Calculated properties

formula & symmetry & functional & result \\
\hline
NiAu4Zn3 & P4/mmm & DFT (r2SCAN) & mean Bader basin volume (Ni) 10.9 Å³; mean Bader basin volume (Au) 19.2 Å³; mean Bader basin volume (Zn) 11.1 Å³ \\
Y$_2$ZrGaN & P4/mmm & DFT (r2SCAN) & mean Bader basin volume (Y) 16.3 Å³; mean Bader basin volume (Zr) 19.6 Å³; mean Bader basin volume (Ga) 33.7 Å³; mean Bader basin volume (N) 14.0 Å³ \\
Li$_3$TlTiS$_4$ & P$\bar{4}$3m & r²SCAN+rVV10 & mean Bader basin volume (Li) 3.9 Å³; mean Bader basin volume (Tl) 36.7 Å³; mean Bader basin volume (Ti) 10.0 Å³; mean Bader basin volume (S) 41.3 Å³ \\
Ac$_2$PbAt$_2$ & R$\bar{3}$m & r²SCAN+rVV10 & mean Bader basin volume (Ac) 29.8 Å³; mean Bader basin volume (Pb) 51.3 Å³; mean Bader basin volume (At) 58.7 Å³ \\
Ni$_3$S$_2$ & Cmcm & DFT (r2SCAN) & mean Bader basin volume (Ni) 9.9 Å³; mean Bader basin volume (S) 15.6 Å³ \\
Ta$_2$CrCo$_3$ & R$\bar{3}$m & DFT (r2SCAN) & mean Bader basin volume (Ta) 14.9 Å³; mean Bader basin volume (Cr) 11.1 Å³; mean Bader basin volume (Co) 12.6 Å³ \\
LaRh3GaB & Cmcm & DFT (r2SCAN) & mean Bader basin volume (La) 21.3 Å³; mean Bader basin volume (Rh) 19.7 Å³; mean Bader basin volume (Ga) 14.8 Å³; mean Bader basin volume (B) 7.1 Å³ \\
TlAuPaTe4 & P21/m & r²SCAN+rVV10 & mean Bader basin volume (Tl) 30.9 Å³; mean Bader basin volume (Au) 23.8 Å³; mean Bader basin volume (Pa) 21.9 Å³; mean Bader basin volume (Te) 34.4 Å³ \\
Mg3Ag5In & P63/mcm & DFT (r2SCAN) & mean Bader basin volume (Mg) 6.2 Å³; mean Bader basin volume (Ag) 24.8 Å³; mean Bader basin volume (In) 22.5 Å³ \\
RaMnCl$_5$ & Cc & r²SCAN+U+rVV10 & mean Bader basin volume (Ra) 30.4 Å³; mean Bader basin volume (Mn) 9.9 Å³; mean Bader basin volume (Cl) 27.7 Å³ \\
Fe$_2$V$_3$Sb(PO$_4$)$_6$ & P1 & r²SCAN+U & mean Bader basin volume (Fe) 11.4 Å³; mean Bader basin volume (V) 7.8 Å³; mean Bader basin volume (Sb) 8.7 Å³; mean Bader basin volume (P) 2.8 Å³; mean Bader basin volume (O) 15.3 Å³ \\
Ba$_3$Au$_2$Al$_7$ & R$\bar{3}$m & DFT (r2SCAN) & mean Bader basin volume (Ba) 26.1 Å³; mean Bader basin volume (Au) 30.5 Å³; mean Bader basin volume (Al) 20.5 Å³ \\
C$_6$H$_{18}$CoHgN$_4$S$_5$Sb$_2$ & P$\bar{1}$ & r²SCAN+rVV10 & mean Bader basin volume (N) 11.6 Å³; mean Bader basin volume (H) 5.4 Å³; mean Bader basin volume (Hg) 24.3 Å³; mean Bader basin volume (Co) 11.6 Å³; mean Bader basin volume (Sb) 25.8 Å³; mean Bader basin volume (C) 7.5 Å³ \\
La$_3$Cu$_2$Zn & Cmmm & DFT (r2SCAN) & mean Bader basin volume (La) 24.6 Å³; mean Bader basin volume (Cu) 25.1 Å³; mean Bader basin volume (Zn) 25.7 Å³ \\
La$_3$In$_2$Ga$_4$ & C2/m & DFT (r2SCAN) & mean Bader basin volume (La) 25.1 Å³; mean Bader basin volume (In) 28.7 Å³; mean Bader basin volume (Ga) 25.1 Å³ \\
BaMnSe3 & P21/m & r²SCAN+rVV10 & mean Bader basin volume (Ba) 26.8 Å³; mean Bader basin volume (Mn) 11.4 Å³; mean Bader basin volume (Se) 30.3 Å³ \\
TaNb4W4 & I4/mmm & DFT (r2SCAN) & mean Bader basin volume (Ta) 15.2 Å³; mean Bader basin volume (Nb) 15.6 Å³; mean Bader basin volume (W) 18.7 Å³ \\
Sc$_2$Co$_3$Si & R$\bar{3}$m & DFT (r2SCAN) & mean Bader basin volume (Sc) 10.5 Å³; mean Bader basin volume (Co) 15.0 Å³; mean Bader basin volume (Si) 16.1 Å³ \\
TbMn6Sn6 & P6/mmm & DFT (r2SCAN) & mean Bader basin volume (Tb) 18.2 Å³; mean Bader basin volume (Mn) 14.4 Å³; mean Bader basin volume (Sn) 25.2 Å³ \\
RbNaInI$_6$ & P1 & r²SCAN+rVV10 & mean Bader basin volume (Rb) 30.0 Å³; mean Bader basin volume (Na) 10.9 Å³; mean Bader basin volume (In) 20.3 Å³; mean Bader basin volume (I) 49.6 Å³ \\
Sc$_5$Ru$_2$ & C2/c & DFT (r2SCAN) & mean Bader basin volume (Sc) 14.1 Å³; mean Bader basin volume (Ru) 37.5 Å³ \\
Mg$_{14}$MnVO$_{16}$ & P4/mmm & r²SCAN+U & mean Bader basin volume (Mg) 4.5 Å³; mean Bader basin volume (Mn) 9.0 Å³; mean Bader basin volume (V) 9.4 Å³; mean Bader basin volume (O) 13.9 Å³ \\
V2CoRh & P4/mmm & DFT (r2SCAN) & mean Bader basin volume (V) 10.0 Å³; mean Bader basin volume (Co) 13.0 Å³; mean Bader basin volume (Rh) 17.4 Å³ \\
Sr$_2$Au$_5$Al$_3$ & Ibam & DFT (r2SCAN) & mean Bader basin volume (Sr) 18.5 Å³; mean Bader basin volume (Au) 30.1 Å³; mean Bader basin volume (Al) 9.4 Å³ \\
BaNb2O3(PO4)2 & R-3c & DFT (r2SCAN) & mean Bader basin volume (Ba) 24.6 Å³; mean Bader basin volume (Nb) 8.9 Å³; mean Bader basin volume (P) 2.8 Å³; mean Bader basin volume (O) 15.6 Å³ \\
Mn7O12 & Im-3 & r²SCAN+U & mean Bader basin volume (Mn) 7.5 Å³; mean Bader basin volume (O) 11.4 Å³ \\
As$_2$Se$_2$Cl & P$\bar{1}$ & r²SCAN+rVV10 & mean Bader basin volume (As) 24.3 Å³; mean Bader basin volume (Se) 31.5 Å³; mean Bader basin volume (Cl) 33.6 Å³ \\
SiAs$_2$ & Pnma & r²SCAN+rVV10 & mean Bader basin volume (Si) 14.1 Å³; mean Bader basin volume (As) 28.2 Å³ \\
Mn$_8$Ga$_4$CN$_3$ & P$\bar{3}$m1 & DFT (r2SCAN) & mean Bader basin volume (Mn) 10.2 Å³; mean Bader basin volume (Ga) 16.8 Å³; mean Bader basin volume (C) 9.8 Å³; mean Bader basin volume (N) 10.0 Å³ \\
WTe3O12 & P-1 & DFT (r2SCAN) & mean Bader basin volume (W) 8.5 Å³; mean Bader basin volume (Te) 8.2 Å³; mean Bader basin volume (O) 13.0 Å³ \\
K$_2$PaNpN$_4$ & P2/m & DFT (r2SCAN) & mean Bader basin volume (K) 19.9 Å³; mean Bader basin volume (Pa) 17.7 Å³; mean Bader basin volume (Np) 17.2 Å³; mean Bader basin volume (N) 16.5 Å³ \\
Sc$_2$AlGe$_2$ & P4/mbm & DFT (r2SCAN) & mean Bader basin volume (Sc) 11.8 Å³; mean Bader basin volume (Al) 14.6 Å³; mean Bader basin volume (Ge) 26.3 Å³ \\